formula  space group  case  theory  remark  result
Tl₂AgI₃  R3̄  -  r²SCAN and r²SCAN+rVV10  -  highest LO frequency of the IR-active modes 134 cm⁻¹
MgPd₂PtO₆  Cmmm  evaluated at temperature T = 300 K  DFT (r2SCAN)  -  50% thermal conductivity accumulation frequency 71 cm⁻¹; 90% thermal conductivity accumulation frequency 219 cm⁻¹
CaCu4P2  P42/mnm  -  r²SCAN + SOC  The undoped crystal's own electrons and holes change the coefficient by 10 μV/K or more up to 10²¹ per cm³ at 300 K, up to 10²¹ at 600 K and up to 10²¹ at 900 K, and the second set's often at heavier doping and lower temperature too. Those values, of which some even have their sign reversed, hang on the overlap, and on giving electrons and holes the same relaxation time. r2SCAN can close a real gap  S_a (undoped, 300 K) -16 μV/K; S_a (undoped, 600 K) -31 μV/K; S_a (undoped, 900 K) -46 μV/K; intrinsic S_cc(300 K) 5 μV/K; intrinsic S_cc(600 K) 8 μV/K; intrinsic S_cc(900 K) 10 μV/K
Al₄CON₂  I4̄2m  evaluated at temperature T = 600 K  DFT (r2SCAN)  -  a-axis κ_ph within one 100 nm crystallite 26 W m⁻¹ K⁻¹; lattice thermal conductivity along the b axis within a single 100 nm grain 26 W m⁻¹ K⁻¹; intragrain lattice thermal conductivity along c for a grain size of 100 nm 25 W m⁻¹ K⁻¹